Calculated properties

According to HSE06 on r2SCAN geometries, β-phase Ga₂O₃ (C2/m) doped on Ga sites to Ge/(Ge + Ga) = 2.5 at.% (9.5×10²⁰ Ge atoms/cm³) (periodic neutral impurity centers of C_1h symmetry, 4 O in the first coordination shell, pristine r2SCAN lattice vectors, non-SOC calculation) (remark: not checked against measurements; another form is close in energy, and other methods may prefer it) has a Fermi level above the conduction band edge (undoped host with as many electrons in rigid bands) of 1.044 eV and a density of states at the Fermi level (undoped host with as many electrons in rigid bands) of 1.7e+21 per eV per cm³.
According to TASK on r2SCAN geometries, InP (F-43m) with 6.25% of the In atoms replaced by Si (1.2×10²¹ cm⁻³) (neutral dopant repeated periodically, cell clamped at the dopant-free r2SCAN+rVV10 lattice, SO coupling ignored) (remark: not checked against measurements) has a Fermi level above the conduction band edge (undoped host with as many electrons in rigid bands) of 0.859 eV and a density of states at the Fermi level (undoped host with as many electrons in rigid bands) of 6e+21 per eV per cm³.